Calculated properties

The (001) surface of CrIr2Zn (P4/mmm) was studied in DFT (r2SCAN), where its work function φ equals 4.2 eV. Within DFT (r2SCAN), the (02-21) face of Hf2 Ni3 Si1 (R-3m) (non-spin-polarized) is found to have a work function φ of 4.2 eV. The (131) face of As5 La6 Te1 (C2/m) was studied in r²SCAN+rVV10, where its work function φ equals 3.2 eV. Within DFT (r2SCAN), the (310) face of Ir3 Ni7 (C2/m) is found to have a work function φ of 4.9 eV. Within DFT (r2SCAN), the (100) face of Au2 Cs3 (Pnma) is found to have a work function φ of 1.9 eV. Within DFT (r2SCAN), the (110) surface of Ti5Zn2Al (P4/mmm) is found to have a work function φ of 3.8 eV. The (20-21) face of S1 Zr1 (P6_3/mmc) was studied in r²SCAN+rVV10, where its work function φ equals 3.6 eV. Within DFT (r2SCAN), the (30-2) face of Hf6 N3 Zn1 (P2_1/m) is found to have a work function φ of 3.6 eV. The (10-10) surface of Ti5Sb3 (P63/mcm) was studied in DFT (r2SCAN), where its work function φ equals 4.3 eV. The (212) face of Mo2 Nb3 Ti4 (P-1) was studied in DFT (PBEsol), where its work function φ equals 4.6 eV. Within DFT (r2SCAN), the (110) surface of NiRh3Zn4 (P4/mmm) (no spin) is found to have a work function φ of 4.8 eV. Within DFT (r2SCAN), the (105) face of Ru1 Ti2 V2 (I4/mmm) is found to have a work function φ of 4.5 eV.